Calculations on the (110) surface of WMo2 (I4/mmm) (8.9 Å film) with r²SCAN yield a density of states within about 0.2 eV of the Fermi energy of 0.809 states/eV per atom.